r²SCAN on HSE06 geometries predicts that a C–vacancy defect pair (C_Si–v_Si) in 4H-carborundum (4H polytype, charge -2, spin 1, on the hexagonal site of Si and the quasi-cubic site of Si, about C1 symmetry, nucleus: C with 1 C at 1.57 Å and 2 Si at 1.89 Å, with the most spin) (remark: in a test radical the isotropic part was over 25% off the all-electron value) has an A_iso(¹³C) of 87.8 MHz and a dipolar ¹³C hyperfine coupling constant T (A∥ = a_iso + 2T) of 33.1 MHz.
DD-PBE0 on HSE06 geometries predicts that Mg on a lattice site (Mg_C) in cubic diamond (carbon) (charge 0, spin 1, about C3v symmetry, nucleus: C with 4 C at 1.48 to 1.56 Å, 1.48 Å from the atom with the most spin, mean of 3 alike) has an A_iso(¹³C) of -7.40 MHz, a dipolar ¹³C hyperfine coupling constant T (A∥ = a_iso + 2T) of 0.96 MHz and a local spin population from Voronoi analysis of 0.003 electrons.